Computed values

Ba3Pt2ScO9 in P-3m1 was studied in DFT (r2SCAN), where its avg. Bader vol. (Ba) equals 21.0 Å^3, its avg. Bader vol. (Pt) equals 11.7 Å^3, its avg. Bader vol. (Sc) equals 8.2 Å^3 and its avg. Bader vol. (O) equals 11.9 Å^3.
TiRhZn2 in Pmmn was studied in DFT (r2SCAN), where its avg. Bader vol. (Ti) equals 10.0 Å^3, its avg. Bader vol. (Rh) equals 19.2 Å^3 and its avg. Bader vol. (Zn) equals 13.7 Å^3.
CaAu2BiSb in P21/m was studied in r²SCAN+rVV10, where its avg. Bader vol. (Ca) equals 15.0 Å^3, its avg. Bader vol. (Au) equals 27.1 Å^3, its avg. Bader vol. (Bi) equals 31.4 Å^3 and its avg. Bader vol. (Sb) equals 28.0 Å^3.
Within r²SCAN+rVV10, BaAg4Te3 in P4/mmm is found to have an avg. Bader vol. (Ag) of 21.3 Å^3, an avg. Bader vol. (Ba) of 28.9 Å^3 and an avg. Bader vol. (Te) of 34.3 Å^3.
Within DFT (r2SCAN), inverse spinel Mg2SnO4 in Imma is found to have an avg. Bader vol. (Mg) of 5.0 Å^3, an avg. Bader vol. (Sn) of 9.8 Å^3 and an avg. Bader vol. (O) of 15.2 Å^3.
BaAgTeSe3 in P21/m was studied in r²SCAN+rVV10, where its avg. Bader vol. (Ag) equals 20.7 Å^3, its avg. Bader vol. (Ba) equals 27.4 Å^3, its avg. Bader vol. (Te) equals 26.2 Å^3 and its avg. Bader vol. (Se) equals 31.0 Å^3.
Within DFT (r2SCAN), Gd3InS6 in Pnnm is found to have an avg. Bader vol. (Gd) of 16.5 Å^3, an avg. Bader vol. (In) of 14.8 Å^3 and an avg. Bader vol. (S) of 25.7 Å^3.
Nb3Zn in Pm-3m was studied in DFT (r2SCAN), where its avg. Bader vol. (Nb) equals 17.2 Å^3 and its avg. Bader vol. (Zn) equals 16.3 Å^3.
Within r²SCAN+rVV10, C8H30N4O24Sc2 in P-1 is found to have an avg. Bader vol. (N) of 5.7 Å^3, an avg. Bader vol. (H) of 4.2 Å^3, an avg. Bader vol. (Sc) of 8.3 Å^3, an avg. Bader vol. (C) of 7.5 Å^3 and an avg. Bader vol. (O) of 15.7 Å^3.
RbKC2 in Pnma was studied in DFT (r2SCAN), where its avg. Bader vol. (Rb) equals 30.7 Å^3, its avg. Bader vol. (K) equals 22.1 Å^3 and its avg. Bader vol. (C) equals 24.2 Å^3.
MnCrVS4 in Cm was studied in DFT (r2SCAN), where its avg. Bader vol. (Mn) equals 10.0 Å^3, its avg. Bader vol. (Cr) equals 9.6 Å^3, its avg. Bader vol. (V) equals 10.2 Å^3 and its avg. Bader vol. (S) equals 22.2 Å^3.
Within DFT (r2SCAN), LaCuGe3 in Cmmm is found to have an avg. Bader vol. (La) of 22.1 Å^3, an avg. Bader vol. (Cu) of 14.3 Å^3 and an avg. Bader vol. (Ge) of 21.4 Å^3.
Within r²SCAN+U, Cs2Co3RhF12 in C2/m is found to have an avg. Bader vol. (Cs) of 37.7 Å^3, an avg. Bader vol. (Co) of 8.3 Å^3, an avg. Bader vol. (Rh) of 11.8 Å^3 and an avg. Bader vol. (F) of 14.2 Å^3.
Within DFT (r2SCAN), La8Au2In in C2/m is found to have an avg. Bader vol. (La) of 31.1 Å^3, an avg. Bader vol. (Au) of 37.3 Å^3 and an avg. Bader vol. (In) of 42.8 Å^3.
Tb2ZnMnO6 in P21/c was studied in r²SCAN+U, where its avg. Bader vol. (Tb) equals 13.2 Å^3, its avg. Bader vol. (Zn) equals 8.2 Å^3, its avg. Bader vol. (Mn) equals 6.5 Å^3 and its avg. Bader vol. (O) equals 11.6 Å^3.
Sr2Ir2Zn3 in C2/m was studied in DFT (r2SCAN), where its avg. Bader vol. (Sr) equals 20.0 Å^3, its avg. Bader vol. (Ir) equals 27.3 Å^3 and its avg. Bader vol. (Zn) equals 17.9 Å^3.
Ca2AlGe2 in P4/mbm was studied in DFT (r2SCAN), where its avg. Bader vol. (Ca) equals 14.3 Å^3, its avg. Bader vol. (Al) equals 21.4 Å^3 and its avg. Bader vol. (Ge) equals 30.8 Å^3.
Within r²SCAN+rVV10, Sr4NCl5 in C2/m is found to have an avg. Bader vol. (Sr) of 18.7 Å^3, an avg. Bader vol. (N) of 25.0 Å^3 and an avg. Bader vol. (Cl) of 34.7 Å^3.
Li8FeO6 in P-1 was studied in r²SCAN+U, where its avg. Bader vol. (Li) equals 2.8 Å^3, its avg. Bader vol. (Fe) equals 7.3 Å^3 and its avg. Bader vol. (O) equals 15.4 Å^3.
Within r²SCAN+rVV10, Rb2CuCl3 in Pnma is found to have an avg. Bader vol. (Rb) of 26.7 Å^3, an avg. Bader vol. (Cu) of 15.2 Å^3 and an avg. Bader vol. (Cl) of 31.9 Å^3.
Within r²SCAN+rVV10, Cs2Rb3TlI6 in C2/m is found to have an avg. Bader vol. (Cs) of 41.1 Å^3, an avg. Bader vol. (Rb) of 31.0 Å^3, an avg. Bader vol. (Tl) of 36.9 Å^3 and an avg. Bader vol. (I) of 62.2 Å^3.
Within r²SCAN+rVV10, LiHBrCl in Cm is found to have an avg. Bader vol. (Li) of 3.8 Å^3, an avg. Bader vol. (H) of 3.8 Å^3, an avg. Bader vol. (Br) of 42.7 Å^3 and an avg. Bader vol. (Cl) of 36.2 Å^3.
LiSmSn in P63mc was studied in DFT (r2SCAN), where its avg. Bader vol. (Li) equals 3.7 Å^3, its avg. Bader vol. (Sm) equals 22.5 Å^3 and its avg. Bader vol. (Sn) equals 46.8 Å^3.
La3CoWO6S3 in P63/m was studied in DFT (r2SCAN), where its avg. Bader vol. (La) equals 18.0 Å^3, its avg. Bader vol. (Co) equals 8.8 Å^3, its avg. Bader vol. (W) equals 9.3 Å^3, its avg. Bader vol. (O) equals 12.5 Å^3 and its avg. Bader vol. (S) equals 21.5 Å^3.
RuAs in Pnma was studied in DFT (r2SCAN), where its avg. Bader vol. (Ru) equals 15.1 Å^3 and its avg. Bader vol. (As) equals 15.3 Å^3.
Sc2HI3 in C2/m was studied in r²SCAN+rVV10, where its avg. Bader vol. (Sc) equals 13.1 Å^3, its avg. Bader vol. (H) equals 9.8 Å^3 and its avg. Bader vol. (I) equals 45.2 Å^3.
AgGe2TeSe2 in Cmc21 was studied in r²SCAN+rVV10, where its avg. Bader vol. (Ag) equals 23.4 Å^3, its avg. Bader vol. (Ge) equals 21.6 Å^3, its avg. Bader vol. (Te) equals 34.0 Å^3 and its avg. Bader vol. (Se) equals 28.5 Å^3.
Within DFT (r2SCAN), BaPtTaO6 in P312 is found to have an avg. Bader vol. (Ba) of 26.1 Å^3, an avg. Bader vol. (Pt) of 12.1 Å^3, an avg. Bader vol. (Ta) of 9.2 Å^3 and an avg. Bader vol. (O) of 15.5 Å^3.
Within DFT (r2SCAN), HfMn6GaGe5 in P6mm is found to have an avg. Bader vol. (Hf) of 14.1 Å^3, an avg. Bader vol. (Mn) of 11.5 Å^3, an avg. Bader vol. (Ga) of 15.5 Å^3 and an avg. Bader vol. (Ge) of 16.9 Å^3.
Within DFT (r2SCAN), SmCuTeS in Pbca is found to have an avg. Bader vol. (Sm) of 18.4 Å^3, an avg. Bader vol. (Cu) of 14.8 Å^3, an avg. Bader vol. (Te) of 32.8 Å^3 and an avg. Bader vol. (S) of 25.0 Å^3.
Within DFT (r2SCAN), HfTi2InC in P4/mmm is found to have an avg. Bader vol. (Hf) of 15.1 Å^3, an avg. Bader vol. (Ti) of 11.7 Å^3, an avg. Bader vol. (In) of 28.3 Å^3 and an avg. Bader vol. (C) of 14.5 Å^3.
Within DFT (r2SCAN), MnPt12Cu3 in P4/mmm is found to have an avg. Bader vol. (Mn) of 9.4 Å^3, an avg. Bader vol. (Pt) of 16.2 Å^3 and an avg. Bader vol. (Cu) of 9.9 Å^3.